Computed values

Crystal, Theory, "Shortest C-W distance (adsorbate C, surface W) [angstrom]", "Shortest N-W distance (adsorbate N, surface W) [angstrom]", C–H bond length in the adsorbate [angstrom], C–N bond length in the adsorbate [angstrom], N–H bond length in the adsorbate [angstrom]
CHNH on W(110), rev-vdW-DF2, 2.15, 2.16, 1.10, 1.43, 1.03